First-principles data

## Li2Sr2MnO4F3 (P-421m)
r²SCAN+U results
formation energy: -2.90 eV per atom

## RbTlF$_4$ (I4$_1$/amd, tetragonal)
PBE results
volume: 16.8 Å³ per atom

## CaZn2P2 (P-3m1)
HSE06 results
calculated least direct gap: 1.93 eV

## NaCuSnTe$_2$ (P4/nmm, tetragonal)
HSE06 results
calculated least direct gap: 0.85 eV